First-principles data

loss of the cyclic CCHCHCHCHCH ligand from adsorbed Ru(cyclo-CCHCHCHCHCH) to the Ru(0001) surface, leaving Ru* by harmonic transition-state theory on rev-vdW-DF2 (remark: this method missed its lab check on barriers; an adsorbate's ring lies on the surface, and has nearly left its metal) → log10 of the forward rate constant in s⁻¹ (200 °C) 9.3, log10 of the forward rate constant in s⁻¹ (300 °C) 9.9, log10 of the forward rate constant in s⁻¹ (400 °C) 10.4
the reaction CHCCHCH(O)CC* → CHCCHCHO* + C2* on Rh(100) by harmonic transition-state theory on rev-vdW-DF2 (remark: this method missed its lab check on barriers; the saddle has no imaginary mode on a rigid slab) → log10 of the forward rate constant in s⁻¹ (200 °C) 4.0, log10 of the forward rate constant in s⁻¹ (300 °C) 5.8, log10 of the forward rate constant in s⁻¹ (400 °C) 7.0, log10 of the backward rate constant in s⁻¹ (300 °C, per site at unit coverages) 5.3
the reaction Ir(CH2CHCHCH2)(Cp)* → Ir(CH2CHCHCH2)* + (Cp)* on Ir(111) precovered with 5.6 NH per nm², 1.61 nm² cell by harmonic transition-state theory on RPBE//rev-vdW-DF2 (remark: the layer rearranges into a lower form than its reference; the layer has a lower arrangement that the search missed; counts from the reactant's rearranged layer; the top may be too high, as its layer is in a higher form than the reactant's; the search may have missed a lower arrangement of the layer; DFT didn't follow the whole path; may be too fast, as any rise to the separated fragments isn't counted; the reactant is unbound in this method, so this means little) → log10 of the forward rate constant in s⁻¹ (200 °C) -20.4, log10 of the forward rate constant in s⁻¹ (300 °C) -14.7, log10 of the forward rate constant in s⁻¹ (400 °C) -10.7
the reaction Sc(Me-amd)Cp2* + H* → Sc(Me-amd)(Cp)* + CpH* on Al/Sc-terminated Al3Sc(111) precovered with 6.9 H per nm², 2.03 nm² cell, Me-amd: N,N'-dimethylacetamidinate by harmonic transition-state theory on r2SCAN+rVV10//rev-vdW-DF2 (remark: the same calculation in rev-vdW-DF2 missed its lab check on clean surfaces' barriers; the layer rearranges into a higher form than its reference, and a lower one may exist; the search may have missed a lower arrangement of the layer; the barrier may be too low, as DFT didn't follow the whole path; DFT didn't follow the whole path; the saddle is mainly another motion than the bond's breaking; may be too fast, as any rise to the separated fragments isn't counted) → log10 of the forward rate constant in s⁻¹ (200 °C, per site at unit coverages) -6.5, log10 of the forward rate constant in s⁻¹ (300 °C, per site at unit coverages) -3.1, log10 of the forward rate constant in s⁻¹ (400 °C, per site at unit coverages) -0.7
dissociation of adsorbed NH3 into adsorbed NH2 and H on CO-precovered Mo(321) (9.0 CO per nm²), surface cell area 1.11 nm² by harmonic transition-state theory on RPBE//rev-vdW-DF2 (remark: the layer has a lower arrangement that the search missed; the search may have missed a lower arrangement of the layer) → log10 of the forward rate constant in s⁻¹ (200 °C) -0.1, log10 of the forward rate constant in s⁻¹ (300 °C) 2.1, log10 of the forward rate constant in s⁻¹ (400 °C) 3.6
elementary step SiF2I* → SiFI* + F* at the Co/Si-terminated (110) surface of CoSi2 by harmonic transition-state theory on rev-vdW-DF2 (remark: this method missed its lab check on barriers) → log10 of the forward rate constant in s⁻¹ (200 °C) 3.7, log10 of the forward rate constant in s⁻¹ (300 °C) 5.2, log10 of the forward rate constant in s⁻¹ (400 °C) 6.4, log10 of the backward rate constant in s⁻¹ (300 °C, per site at unit coverages) 9.6
the reaction Ru(C6H6)(chd)* → Ru(chd)* + C6H6* on Al-terminated RuAl(100) precovered with 1.2 chd per nm², 1.61 nm² cell, chd: 1,3-cyclohexadiene by harmonic transition-state theory on RPBE//rev-vdW-DF2 (remark: DFT didn't follow the whole path; may be too fast, as any rise to the separated fragments isn't counted; the reactant is unbound in this method, so this means little) → log10 of the forward rate constant in s⁻¹ (200 °C) -11.3, log10 of the forward rate constant in s⁻¹ (300 °C) -7.3, log10 of the forward rate constant in s⁻¹ (400 °C) -4.5
CH3CH2CH3_ads → CH3CH2CH2_ads + H_ads on aluminum-terminated Ni2Al3(10-11) by harmonic transition-state theory on RPBE//rev-vdW-DF2 (remark: the reactant is unbound in this method, so this means little) → log10 of the forward rate constant in s⁻¹ (200 °C) 0.5, log10 of the forward rate constant in s⁻¹ (300 °C) 2.5, log10 of the forward rate constant in s⁻¹ (400 °C) 3.8